Computed values

| compound | symmetry | case | theory | electronic permittivity, as AMSET was given it |
|---|---|---|---|---|
| Bi2OSe2 | C2/m | temperature: 600, bands: hse06, carriers: electrons, doping: 19 | perturbation theory (r²SCAN) | 10.0 |
| Rb2GeS3 | C2/m | temperature: 600, bands: hse06, carriers: holes, doping: 19 | perturbation theory (r²SCAN) | 3.4 |
| MgZn2Se3 | Cc | - | perturbation theory (r²SCAN) | 5.6 |
| CuGaTeS | Cc | - | perturbation theory (r²SCAN) | 9.7 |
| CuIn3P2S2 | Fmm2 | temperature: 600, bands: hse06, carriers: electrons, doping: 19 | perturbation theory (r²SCAN) | 9.7 |
| LaRhTeO6 | P-31c | - | perturbation theory (r²SCAN) | 4.6 |
| ZnIn2SnP4 | I-4 | temperature: 600, bands: hse06, carriers: holes, doping: 19 | perturbation theory (r²SCAN) | 10.1 |
| TlGaSe3 | P21/c | - | perturbation theory (r²SCAN) | 6.9 |